Calculated properties

According to r²SCAN, Y2AgAl3 [Cm, #8] has a √⟨v_F²⟩ of 4.47 10⁵ m/s, an a-axis plasma energy ħω_p of 3.31 eV, a plasma frequency along the b axis of 3.26 eV and a c-axis plasma frequency of 2.98 eV. According to r²SCAN, yttrium disilicide (YSi2) [P6/mmm, #191] has a √⟨v_F²⟩ of 7.79 10⁵ m/s, an a-axis plasma energy ħω_p of 7.85 eV, a plasma frequency along the b axis of 7.85 eV and a c-axis plasma frequency of 5.37 eV. At the r²SCAN level, Er2Ni2In [P4/mbm, #127] shows a √⟨v_F²⟩ of 4.52 10⁵ m/s. At the r²SCAN level, Zr4CN [I41md] shows a √⟨v_F²⟩ of 3.33 10⁵ m/s, an a-axis plasma energy ħω_p of 3.23 eV, a plasma frequency along the b axis of 3.23 eV and a c-axis plasma frequency of 3.48 eV. According to r²SCAN, Y4GeTe3 [Cmmm, #65] has a √⟨v_F²⟩ of 5.68 10⁵ m/s, an a-axis plasma energy ħω_p of 3.29 eV, a plasma frequency along the b axis of 3.34 eV and a c-axis plasma frequency of 3.49 eV. At the r²SCAN level, D019 yttrium trialuminide [P63/mmc, #194] shows a √⟨v_F²⟩ of 6.74 10⁵ m/s. According to r²SCAN, Nb3C [Pmmn, #59] has a √⟨v_F²⟩ of 4.31 10⁵ m/s. At the r²SCAN level, Rb2Cd3In [Pmma, #51] shows a √⟨v_F²⟩ of 5.80 10⁵ m/s, an a-axis plasma energy ħω_p of 3.66 eV, a plasma frequency along the b axis of 2.90 eV and a c-axis plasma frequency of 3.02 eV.